Calculations on Na on Si's site in α-quartz SiO2 (P3221) (in the growth that favours it most, with chemical potentials relative to the elements of -2.66 eV for Na and -6.86 eV for Si) with r2SCAN with HSE06 band edges + a polaron self-interaction correction (remark: not converged with the cell's size; not checked against measurements) yield an E_form at the VBM (q = -2) of 13.77 eV and a formation energy with the Fermi level at midgap of 5.98 eV.